Computed values

Ga1 Pd1 Y1 in No. 189; DFT (r2SCAN); formation energy: -0.94 eV per atom
Hg2 Mg4 S1 Te5 in No. 156, at 3 GPa; hybrid DFT (HSE06); calculated band gap: 0.00 eV
Ca2 Ge1 Se8 Sn1 Sr4 in No. 12; PET-OMat-S (machine-learned potential); formation energy: -1.58 eV per atom
BaMgNH in P63mc; r²SCAN+D3(BJ); formation energy: -0.57 eV per atom
Al4ZrTi2O12 in R-3, -1.5% uniaxial strain along [11-20]; DFT (PBEsol) (remark: doubtful); electron effective mass: 2.42 electron masses
Ti3Nb2C4 in C2/m; DFT (PBEsol); formation energy: -0.83 eV per atom
Co2 Ni2 Pd1 Pt5 in No. 10; DFT (r2SCAN); lattice constant a: 4.610 Å; lattice constant b: 2.707 Å; lattice constant c: 11.03 Å; density: 16.00 g/cm³; mean distance to the nearest neighbour: 2.624 Å; β of the conventional cell: 96.67 °
Zr6RuSi2 in P-62m; OFR2; volume: 19.4 Å³ per atom
Ga4 S2 Se1 Te1, 2D slab, -1.5% uniaxial strain along a shortest lattice vector; DFT (PBEsol) (remark: doubtful); electron effective mass: 0.33 electron masses
rhombohedral UCdO4, +1.5% biaxial strain in the (0001) plane; DFT (r2SCAN); lattice constant a: 3.909 Å; lattice constant c: 17.29 Å; density: 9.023 g/cm³; mean distance to the nearest neighbour: 2.152 Å; shortest distance from U to its first shell of neighbours: 1.968 Å; longest distance from U to its first shell of neighbours: 2.312 Å; vs measured: unstrained UCdO4 (α, R-3m): a = 3.864, c = 17.46 Å (powder diffraction)
P1 Pt2 in No. 123; SCAN+rVV10; formation energy: -0.31 eV per atom
SrP6 in Fddd; PBEsol+D3(BJ); lowest optical phonon at the zone centre (negative if imaginary): -52.73 cm⁻¹
Po1 S1 Zr1 in No. 62, +2% uniaxial strain along [100]; r²SCAN+rVV10; volume: 28.8 Å³ per atom
Ir7 Ni1 in No. 139; DFT (r2SCAN); elastic constant C33: 561.7 GPa; elastic constant C44: 227.4 GPa; Poisson's ratio (Hill average): 0.264; longitudinal speed of sound in a polycrystal: 5.422 km/s; transverse speed of sound in a polycrystal: 3.070 km/s; elastic Debye temperature: 423.4 K
Zn2LaAuTe4 in P2/m; PET-OMat-S (machine-learned potential) (remark: without LO-TO splitting); highest zone-center phonon: 208 cm⁻¹
Ag2 Mo5 in No. 12, on the lattice of Mo5Cu2; DFT (PBEsol); calculated band gap: 0.00 eV
MgMoF6 in P63/mmc; DFT (PBEsol); density of states within about 0.4 eV of the Fermi level: 0.420 states/eV per atom; spin polarisation near the Fermi level: 86.04 %; largest spin moment on one atom: 1.482 μB
Y3BiO6 in R-3; DFT (PBEsol); elastic constant C33: 197.9 GPa; elastic constant C44: 53.84 GPa; Poisson's ratio (Hill average): 0.328; longitudinal speed of sound in a polycrystal: 5.851 km/s; transverse speed of sound in a polycrystal: 2.963 km/s; elastic Debye temperature: 398.4 K
Cu4 Ni1 Ru5 in No. 156; SevenNet-0 (machine-learned potential); bulk modulus: 180 GPa
Rh1 Ta1 in No. 221; hybrid DFT (HSE06); calculated band gap: 0.00 eV; vs measured: Rh1 Ta1 (phase not stated): band gap 0 eV (a metal, no gap)
CuAgPtNiAl4 in Pmmm; rMS-RPBEl; density of states within about 0.2 eV of the Fermi level: 0.220 states/eV per atom
Mn1 Pd2 Sc4 Zn1 in No. 166; PET-OMat-S (machine-learned potential); lowest optical phonon at the zone centre (negative if imaginary): 76.93 cm⁻¹
Fe1 Pt1 Si1 in No. 194, on the lattice of FeNiSi; PBEsol+DMFT; largest lasting moment of a d shell in the paramagnet: 0.644 μB; largest instantaneous moment of a d shell: 1.751 μB; mass enhancement of the quasiparticles: 1.709
Ba4 Bi5 Sn2 in No. 10; PET-OMat-S (machine-learned potential) (remark: without LO-TO splitting); highest zone-center phonon: 129 cm⁻¹
Au7 Cu1 in No. 69; DFT (r2SCAN) (remark: without LO-TO splitting); highest zone-center phonon: 149 cm⁻¹
Al4 Nb2 Sc1 in No. 139; optB88-vdW; formation energy: -0.41 eV per atom
Ni4 Pd1 Ti1 in No. 216, +2.4% uniaxial strain along [001]; DFT (r2SCAN); density: 8.923 g/cm³; mean distance to the nearest neighbour: 2.450 Å; shortest distance from Ti to its first shell of neighbours: 2.722 Å; longest distance from Ti to its first shell of neighbours: 2.865 Å; mean transverse strain: -0.709 %
C1 O1 Se1 in No. 160; rVV10; calculated smallest direct gap: 3.792 eV
Fe2 Ge3 La2 Si1 in No. 1; DFT (r2SCAN); density of states within about 0.4 eV of the Fermi level: 0.537 states/eV per atom; energy relative to the Pm order: 33.08 meV/atom
C2 Cl6 Zn1 in No. 14, at 2 GPa; rVV10; volume: 21.4 Å³ per atom
Al1 Cl4 F4 K2 Sc1 in No. 139; PET-MAD-S 1.6 (machine-learned potential); shear modulus (Hill average): 25.15 GPa; Young's modulus (Hill average): 64.87 GPa; elastic constant C11: 94.96 GPa; elastic constant C12: 62.41 GPa; elastic constant C13: 19.31 GPa; elastic constant C33: 82.51 GPa
C18H12N2O2 in No. 5; r²SCAN+D3(BJ); electron effective mass: 3.65 electron masses